Calculated properties

According to r2SCAN, a (210)-oriented surface of MgGaAlO4 (magnesium gallium aluminum oxide) (space group P4122, No. 91) has a surface energy of 1.85 J/m².
At the r2SCAN level, a (110)-oriented surface of BaY2NiO5 (barium yttrium nickel oxide) (space group Immm, No. 71) (differently terminated) (remark: may be polar) shows a surface energy of 1.77 J/m².
According to r2SCAN, a (110)-oriented PdZnP2O7 surface (space group Imma, No. 74) has a surface energy of 0.88 J/m².
According to r2SCAN+rVV10, a (11-1)-oriented surface of Rb2KGdI6 (rubidium potassium gadolinium iodide) (space group C2, No. 5) has a surface energy of 0.20 J/m².